Calculated properties

At the PBEsol ΔSCF on r²SCAN+rVV10 geometries level, a surface Mo atom (bonded to H and 10 Mo; level with the adsorbate-free surface's top heavy atom; one of 2 alike) beside the adsorbed product of the step BH3 → BH2* + H* on adsorbate-free Mo (110) facet (at a coverage of 0.89/nm²) (remark: its lab check passed, but had no case like this; the product may have lower forms) shows a Mo 3d5/2 binding energy (referenced to the Fermi level, calibrated to one measured line) of 227.71 eV and a ΔBE(Mo 3d5/2) vs. the substrate peak of -0.18 eV.